First-principles data

r²SCAN+rVV10 gives Ba1 Te3 Tl4 (I4/mcm, tetragonal) an energy of formation of -0.8 eV per atom.
DFT (r2SCAN) gives Li3 Ta1 Te4 (P4̄3m, cubic) an energy of formation of -0.8 eV per atom.